Calculated properties

- Fe<sub>8</sub>Al<sub>2</sub>Si (100) surface (C2/m, no. 12), d<sub>slab</sub> = 5.0 Å: r2SCAN magnetic moment 1.92 μB/atom
- Sc<sub>3</sub>FeC<sub>4</sub> (010) surface (Immm, no. 71), d<sub>slab</sub> = 8.6 Å: PBEsol magnetic moment 0.03 μB/atom
- CrSnO<sub>4</sub> (100) surface (I-4m2, no. 119), d<sub>slab</sub> = 7.6 Å: HISS magnetic moment 0.33 μB/atom
- HoCsSe<sub>2</sub> (R-3m, no. 166): mTASK magnetic moment 1.00 μB/atom
- Ir<sub>2</sub>CoAl (11-20) surface (P3m1, no. 156), d<sub>slab</sub> = 5.4 Å: PBEsol magnetic moment 0.40 μB/atom
- ZrRu<sub>2</sub>Si<sub>2</sub>, slab cut parallel to the (100) plane, thickness: approx. 8 Å, indexing: ordered cell, substitution: Pd for outermost Ru: HSE06 magnetic moment 0.10 μB/atom
- Fe<sub>4</sub>PtNi, slab cut parallel to the (110) plane, thickness: approx. 8 Å, indexing: ordered cell, substitution: Ru for outermost Fe: PBEsol magnetic moment 0.94 μB/atom
- Fe3SnGe, (10-11) film, about 8 Å thick (on the ordered crystal's own axes), with Os for the outermost Fe: PBEsol magnetic moment 0.95 μB/atom
- Fe<sub>2</sub>RhAu (I4/mmm, no. 139): r2SCAN magnetic moment 1.79 μB/atom
- Ru<sub>2</sub>Ir<sub>2</sub>Co (R3m, no. 160): PBEsol magnetic moment 0.30 μB/atom
- Co<sub>2</sub>Ni<sub>2</sub>InSb (11-20) surface (P-6m2, no. 187), d<sub>slab</sub> = 4.2 Å: PBEsol (remark: not the ground state) magnetic moment 0.59 μB/atom
- YMnPdSi<sub>2</sub> (100) surface (I-4m2, no. 119), d<sub>slab</sub> = 4.0 Å: r2SCAN magnetic moment 0.85 μB/atom
- Fe<sub>7</sub>Ir (100) surface (I4/mmm, no. 139), d<sub>slab</sub> = 8.0 Å: r²SCAN+rVV10 magnetic moment 2.60 μB/atom
- LaPdMnGe<sub>2</sub> (I-4m2, no. 119): HSE06 magnetic moment 0.85 μB/atom
- orthorhombic BaVS<sub>3</sub> (010) surface, d<sub>slab</sub> = 5.7 Å: HSEsol magnetic moment 0.20 μB/atom
- Mg<sub>2</sub>HfFeRh<sub>4</sub> (P4/mmm, no. 123): SOGGA magnetic moment 0.54 μB/atom